[DFT (PBEsol)] Cr3Zn3O8 (space group R-3m), spins 120° order: average nearest-neighbor distance = 1.963 Å
[r2SCAN meta-GGA] HfGe (space group Immm), on the lattice of TaGe: average nearest-neighbor distance = 2.577 Å, average nearest-neighbor distance at the 6-coordinate Hf site = 2.679 Å
[r2SCAN meta-GGA] FeGa (space group Pm-3m), on the lattice of AgGa: average nearest-neighbor distance = 2.824 Å, average nearest-neighbor distance at the 8-coordinate Fe site = 2.824 Å
[r2SCAN meta-GGA] Ti2Rh (space group I4/mmm), +3% uniaxial strain along [001], other dimensions held: average nearest-neighbor distance = 2.700 Å, shortest Rh–neighbor distance in the first coordination shell = 2.700 Å, largest Rh–ligand distance in the first coordination shell = 2.700 Å